* α-cristobalite SiO2(101) surface with 4.9 single silanol groups per nm², band of the bend of OH bonded to In (mixed with the torsion of OH bonded to Si; the higher in wavenumber of 2 such; one mode per cell) at the reacting site after the step In-O-H* + HfCl4 → In-O-HfCl3* + HCl (earlier: InMe3 binds at O-H and loses Me as CH4, then H2O replaces the grafted group's Me with OH, releasing CH4 (twice)), slab model with a cell area of 1.6 nm²: GGA-PBEsol (remark: not checked against measurements; another conformer than in r2SCAN+rVV10; the product may have lower forms) IIR per cell (E ⊥ surface) 0.0 km/mol
* dimerized Si(100)-(2×1) slab with one Si–NH2 and one Si–H bond per dimer (all Si–NH2 on the same side of the row), band of the Si-N stretch of NH2 bonded to Si (3 modes per cell) at the reacting site after the step N-H* + MoO2Cl2 → N-MoO2Cl* + HCl, slab model with a cell area of 1.2 nm²: GGA-PBEsol (remark: not checked against measurements; the product may have lower forms; rough, from few k-points) sum of the two in-plane components of the infrared intensity per cell 54 km/mol